DFT results

half-Heusler PtTiGe, substitutional vanadium impurity at the titanium site, 1 in 8; OFR2; net spin moment of the cell: 1 μB; largest spin moment on one atom: 1.248 μB
V3Ba2O9 (P21), substitutional tantalum impurity at the vanadium site (site 2 of 3), 1 in 6; r²SCAN; net spin moment of the cell: 2 μB; largest spin moment on one atom: 0.770 μB
FeTlNa2O4 (P2/m), neutral vacancy on the oxygen sublattice (6-fold site), 32-atom cell; LDA; net spin moment of the cell: 0.000 μB; largest spin moment on one atom: 3.765 μB
ScLiI4 (C2/m), substitutional tellurium impurity at the iodine site (next to 1 Li and 2 Sc), 1 in 24; r2SCAN+D3(BJ); net spin moment of the cell: 1 μB; largest spin moment on one atom: 0.506 μB
CdPb2O2I2, substitutional nitrogen impurity at the oxygen site in a sheet, 1 in 10; GGA-PBEsol; net spin moment of the cell: 1 μB; largest spin moment on one atom: 0.388 μB
alpha-Ga2O3 (R-3c), substitutional niobium impurity at the gallium site, 1 in 16; rev-vdW-DF2 (remark: doubtful: the moment doesn't fit the electron count, so bands are partly filled on this k-mesh); net spin moment of the cell: 1.896 μB; largest spin moment on one atom: 1.327 μB
epsilon-InSe, substitutional iron impurity at the selenium site (site 1 of 2), 25% Fe; LDA (remark: doubtful: the moment doesn't fit the electron count, so bands are partly filled on this k-mesh); net spin moment of the cell: 2.51 μB; largest spin moment on one atom: 2.484 μB
TiNaCsO3 (Cmcm), substitutional bromine impurity at the oxygen site (6-fold site), 1 in 24; GGA-PBEsol; net spin moment of the cell: 1 μB; largest spin moment on one atom: 0.487 μB